DFT results

Crystal	Symmetry	System	expt.	Theory	Remark	Result
KNa3I4 (potassium sodium iodide)	Pm-3m	-	-	PBE	-	longitudinal speed of sound in a polycrystal 2.645 km/s; transverse speed of sound in a polycrystal 1.481 km/s; elastic Debye temperature 146.0 K
rocksalt ZrC	-	under 1.5 GPa pressure	ZrC (Fm-3m) at ambient pressure: zone-centre TO phonon 13 THz (zone-centre optical mode, TO and LO not distinguished)	PBEsol	without LO-TO splitting	top optical phonon 447 cm⁻¹
NaCl-type CsBr	-	-	CsBr (Pm-3m): shear modulus 8.9 GPa (298 K, Hill average of single-crystal elastic constants, ultrasonic), Young's modulus 22 GPa	LDA	-	shear modulus (Hill average) 6.49 GPa; Young's modulus (Hill average) 17.25 GPa; elastic constant C11 41.56 GPa; elastic constant C12 4.36 GPa; elastic constant C44 2.61 GPa
intermetallic TiCuAl	F-43m	-	-	r²SCAN	without LO-TO splitting	top optical phonon 313 cm⁻¹